W4GaS8 (space group F-43m, no. 216) | DFT (PBE) (remark: doubtful) | mean density of states in a window of roughly ±0.4 eV centred on EF: 0.374 states/eV per atom
lacunar spinel GaTa4Se8, neutral v_Se center (3-fold site), 26 atoms/cell | DFT (PBE) | mean density of states in a window of roughly ±0.4 eV centred on EF: 0.359 states/eV per atom
PtNi3Si4 (space group Amm2, no. 38) | DFT (PBEsol) | mean density of states in a window of roughly ±0.4 eV centred on EF: 0.276 states/eV per atom
ZrTiSi4 (space group Amm2, no. 38) | rev-vdW-DF2 | mean density of states in a window of roughly ±0.4 eV centred on EF: 0.275 states/eV per atom